Simulation summary

Task: estimate the SCAN+rVV10 result for a neutral Hf monovacancy (VHf) in rhombohedral Li2HfTeO6 (No. 146) (70-atom cell, from the pure elements) (remark: doubtful: it includes the strain energy of another functional's geometry).
Answer: formation enthalpy 17.96 eV

Task: estimate the r2SCAN+rVV10 result for neutral Al on the Ga site (AlGa) (site 2 of 6) in rhombohedral Ga6AlN3P4 (No. 160) (42-atom cell, from the pure elements).
Answer: formation enthalpy -0.36 eV

Task: estimate the r2SCAN+SOC result for a neutral La monovacancy (VLa) (next to 2 Pd and 1 Pt) in tetragonal La8PtPd5 (No. 82) (28-atom cell, from the pure elements) (remark: doubtful: it includes the strain energy of another functional's geometry).
Answer: formation enthalpy 1.88 eV

Task: estimate the HSE06 result for neutral Si on the C site (SiC) (next to 3 Si and 1 Ti) in tetragonal TiSi4C5 (No. 82) (40-atom cell, from the pure elements).
Answer: formation enthalpy 3.43 eV

Q: What does r2SCAN give for a neutral C monovacancy (v_C) (next to 3 Nb and 3 V) in trigonal Nb4VC2N3 (No. 156) (40-atom cell, from the pure elements)?
A: The formation enthalpy is 1.62 eV.

Task: estimate the r2SCAN result for neutral Ga on the Cu site (GaCu) in tetragonal Hf2FeIr2CuGa2 (No. 115) (32-atom cell, from the pure elements).
Answer: formation enthalpy 0.39 eV

Q: What does HSE06 give for a neutral Hf monovacancy (VHf) in cubic ScHf3N4 (No. 221) (32-atom cell, from the pure elements) (remark: doubtful: it includes the strain energy of another functional's geometry)?
A: The formation enthalpy is 2.63 eV.

Task: estimate the r2SCAN+SOC result for a neutral Ir monovacancy (VIr) (next to 2 Mg and 10 Zn) in monoclinic Mg2Ir3Zn6 (No. 12) (33-atom cell, from the pure elements) (remark: doubtful: it includes the strain energy of another functional's geometry).
Answer: formation enthalpy 1.24 eV

Q: What does TM give for a neutral As-on-N antisite in In3GaN2As2 (Cmm2) (32-atom cell, from the pure elements) (remark: doubtful: it includes the strain energy of another functional's geometry)?
A: The formation enthalpy is -0.89 eV.

Q: What does SCAN give for a neutral Hf vacancy in HfGeO4 (P21212) (24-atom cell, from the pure elements) (remark: doubtful: it includes the strain energy of another functional's geometry)?
A: The formation enthalpy is 18.60 eV.

Task: estimate the HSE06 result for a neutral Te vacancy (site 2 of 3) in Cd2STe (P3m1) (36-atom cell, from the pure elements) (remark: doubtful: two programs disagree under PBEsol).
Answer: formation enthalpy 2.31 eV

Q: What does PET-OMat-S (machine-learned potential) give for a neutral Ir monovacancy (VIr) (site 3 of 3) in tetragonal MgMo4Ir5 (No. 123) (40-atom cell, from the pure elements)?
A: The formation enthalpy is 3.42 eV.

Task: estimate the LDA result for a neutral O monovacancy (VO) in orthorhombic Ca7In3O2 (No. 65) (24-atom cell, from the pure elements) (remark: doubtful: it includes the strain energy of another functional's geometry).
Answer: formation enthalpy 7.19 eV

Task: estimate the optB88-vdW result for a neutral Sc monovacancy (VSc) (next to 6 N) in trigonal Sc3SnCN (No. 164) (36-atom cell, from the pure elements) (remark: doubtful: it includes the strain energy of another functional's geometry).
Answer: formation enthalpy 4.25 eV

Task: estimate the BEEF-vdW result for a neutral Cu-on-Al antisite (14-fold site) in Rh4CuAl3 (Pmmm) (32-atom cell, from the pure elements) (remark: doubtful: it includes the strain energy of another functional's geometry).
Answer: formation enthalpy 2.32 eV

Q: What does r2SCAN give for the neutral Mn self-interstitial (Mn_i) in trigonal CsMnCrF6 (No. 149) (27-atom cell, from the pure elements) (remark: doubtful)?
A: The formation enthalpy is 1.61 eV.

Q: What does optB86b-vdW give for neutral Ni on the Si site (NiSi) (site 7 of 8) in monoclinic Ti6PtNiSi8 (No. 6) (32-atom cell, from the pure elements) (remark: doubtful: it includes the strain energy of another functional's geometry)?
A: The formation enthalpy is -0.17 eV.

Task: estimate the PBEsol result for neutral Al on the Lu site (AlLu) in trigonal LuCuAl (No. 157) (27-atom cell, from the pure elements).
Answer: formation enthalpy 1.11 eV

Q: What does r2SCAN+SOC give for a neutral Sr monovacancy (VSr) (20-fold site) in monoclinic Sr3Ag2Ga7 (No. 12) (36-atom cell, from the pure elements) (remark: doubtful: it includes the strain energy of another functional's geometry)?
A: The formation enthalpy is 2.29 eV.

Task: estimate the PET-OMat-S (machine-learned potential) result for a neutral Sb-on-Ga antisite (site 1 of 2) in GaAlSb2 (C222) (24-atom cell, from the pure elements).
Answer: formation enthalpy 1.49 eV

Q: What does PBEsol give for a neutral Ga-on-Y antisite (site 1 of 2) in YGaO3 (C2/c) (40-atom cell, from the pure elements)?
A: The formation enthalpy is 4.70 eV.

Q: What does SevenNet-0 (machine-learned potential) give for neutral Ge on the Ru site (GeRu) (site 3 of 3) in orthorhombic Sc6Ru5Ge (No. 71) (24-atom cell, from the pure elements)?
A: The formation enthalpy is -0.53 eV.

Q: What does r2SCAN+rVV10 give for a neutral N monovacancy (VN) (site 1 of 2) in orthorhombic In7N2PAs4 (No. 44) (28-atom cell, from the pure elements) (remark: doubtful: it includes the strain energy of another functional's geometry)?
A: The formation enthalpy is 0.38 eV.

Task: estimate the AM05 result for a neutral O monovacancy (VO) (next to 1 Ag, 2 Pt and 1 Sc) in orthorhombic ScAgPtO4 (No. 74) (28-atom cell, from the pure elements) (remark: doubtful: it includes the strain energy of another functional's geometry).
Answer: formation enthalpy 2.33 eV

Q: What does HSE06 give for the neutral Te self-interstitial (Te_i) in orthorhombic ordered ZnS0.25Te0.75 (No. 38) (32-atom cell, from the pure elements)?
A: The formation enthalpy is 1.85 eV.

Task: estimate the HSE06+D3(BJ) result for the neutral Te self-interstitial (Te_i) in monoclinic Hf3S2Se3Te (No. 8) (27-atom cell, from the pure elements) (remark: doubtful: it includes the strain energy of another functional's geometry).
Answer: formation enthalpy 1.99 eV

Task: estimate the r2SCAN+SOC result for neutral Hf on the Nb site (HfNb) in orthorhombic HfNbN2 (No. 57) (32-atom cell, from the pure elements) (remark: doubtful: it includes the strain energy of another functional's geometry).
Answer: formation enthalpy -1.05 eV

Task: estimate the r2SCAN result for the neutral P self-interstitial (P_i) in hexagonal Na3Ca3AlP4 (No. 186) (44-atom cell, from the pure elements).
Answer: formation enthalpy 1.18 eV

Task: estimate the r2SCAN+D3(BJ) result for the neutral Ca self-interstitial (Ca_i) in portlandite (CaH2O2) (45-atom cell, from the pure elements).
Answer: formation enthalpy 2.17 eV

Task: estimate the r2SCAN+SOC result for neutral Cu on the Se site (CuSe) (3-fold site) in triclinic SrLaCuSe3 (No. 2) (36-atom cell, from the pure elements) (remark: doubtful: it includes the strain energy of another functional's geometry).
Answer: formation enthalpy 4.13 eV

Task: estimate the optB88-vdW result for a neutral Se monovacancy (VSe) (site 2 of 2) in trigonal ordered PtS0.25Se0.5Te1.25 (No. 156) (36-atom cell, from the pure elements) (remark: doubtful: it includes the strain energy of another functional's geometry).
Answer: formation enthalpy 1.83 eV

Task: estimate the LAK result for a neutral O monovacancy (VO) (next to 1 Ge and 2 Pd) in a sheet of Pd2GeO6 (27-atom cell, from the pure elements) (remark: doubtful: it includes the strain energy of another functional's geometry).
Answer: formation enthalpy 2.18 eV